TiRh3Ga2 (P-3m1) by DFT-r2SCAN -> magnetic moment 0.0 μB per atom
2H-VSe₂ (P6₃/mmc, no. 194) by rev-vdW-DF2 (remark: the magnetic order is undecided) -> magnetic moment 0.3 μB per atom
YAlGeO5 (Pbam) by DFT-r2SCAN -> magnetic moment 0.0 μB per atom
Mg2 Pb3 Se5 (R-3m, no. 166) by r2SCAN+rVV10 -> magnetic moment 0.0 μB per atom
O4 Ti1 W1 (P2₁/c, no. 14) by DFT-r2SCAN -> magnetic moment 0.0 μB per atom
N6 Ta1 W3 (Pmn2₁, no. 31) by DFT-r2SCAN -> magnetic moment 0.0 μB per atom
Hg7 N6 Ti10 (P6₃/mmc, no. 194) by DFT-r2SCAN -> magnetic moment 0.0 μB per atom
Co8CrTi4Si16O51 (P1) by r2SCAN+U+rVV10 (remark: the magnetic order is undecided) -> magnetic moment 0.3 μB per atom
Sc5SiSe4 (I4/m) by r2SCAN+rVV10 -> magnetic moment 0.0 μB per atom
ZnBe3Te4 (P-43m) by DFT-r2SCAN -> magnetic moment 0.0 μB per atom
WP3 (Pnma) by DFT-r2SCAN -> magnetic moment 0.0 μB per atom
Ga1 O4 Sc1 Zn1 (P2/m, no. 10) by DFT-r2SCAN -> magnetic moment 0.0 μB per atom
Hf1 O8 Ta2 Zn1 (P2, no. 3) by DFT-HSE06 -> magnetic moment 0.0 μB per atom
Gd1 S24 Sc23 Te12 (Pmm2, no. 25) by r2SCAN+rVV10 (remark: the magnetic order is undecided) -> magnetic moment 0.1 μB per atom
U2Co3Be (P63/mmc) by DFT-PBEsol -> magnetic moment 0.0 μB per atom
Ca2Lu2O5 (R-3m) by r2SCAN+rVV10 -> magnetic moment 0.0 μB per atom
Ta4 Zn1 (P2₁/m, no. 11) by DFT-r2SCAN -> magnetic moment 0.0 μB per atom
F4 Ge1 Sn1 (P2₁, no. 4) by r2SCAN+rVV10 -> magnetic moment 0.0 μB per atom
F10 Rb1 Y3 (Fm-3m, no. 225) by r2SCAN+rVV10 -> magnetic moment 0.0 μB per atom
Zr2TaWC4 (R-3m) by DFT-r2SCAN -> magnetic moment 0.0 μB per atom
Hf2 N2 Y1 (R-3m, no. 166) by DFT-r2SCAN -> magnetic moment 0.0 μB per atom
Ge1 Sc2 (Pnma, no. 62) by DFT-r2SCAN -> magnetic moment 0.0 μB per atom
Co2 Cu3 Mo3 (P2/m, no. 10) by DFT-r2SCAN -> magnetic moment 0.0 μB per atom
Cd1 Fe3 (P4₂/mcm, no. 132) by DFT-r2SCAN -> magnetic moment 2.0 μB per atom